Calculated properties

| Crystal | Space group | Case | Theory | Remark | Smallest-magnitude principal value of the ¹⁷O hyperfine tensor [MHz] | Principal component of A(¹⁷O) with the second-largest magnitude [MHz] | ¹⁷O HFC principal value A_ii (greatest in magnitude) [MHz] | Core-polarization contribution to the ¹⁷O isotropic hyperfine coupling constant [MHz] |
|---|---|---|---|---|---|---|---|---|
| monoclinic ZrO2 | P21/c | Ga on Zr's site next to Ta on Zr's site, charge +1, spin 1/2, about C1 symmetry, nucleus: O with 1 Ga at 1.91 Å and 2 Zr at 2.04 to 2.15 Å, 2.74 Å from the atom with the most spin | HSE06 | a lower, rearranged state exists | -0.09 | 0.11 | -12.1 | 3.05 |
| zircon-type HfSiO4 | - | Si_Hf–Si_Hf, charge +2, spin 1, about C1 symmetry, nucleus: O with 1 Si at 1.67 Å and 1 Hf at 2.16 Å, 2.84 Å from the atom with the most spin | HSE06 | - | 33.8 | 35.3 | -154 | 53.1 |